Simulation summary

hydroxyl-terminated MgO(111) with 13.1 bridging OH groups per square nanometer, surface Mg atom (bonded to 5 O; 1.1 Å below the adsorbate-free surface's top heavy atom; one of 2 alike) beside intact adsorbed SiCl4, coverage 1.09 per nm² by HSE06 ΔSCF on r2SCAN+rVV10 geometries (remark: its lab check passed, but had no case like this; a bond of the surface opens) => Mg 2p3/2 core-level shift with respect to the substrate line 0.34 eV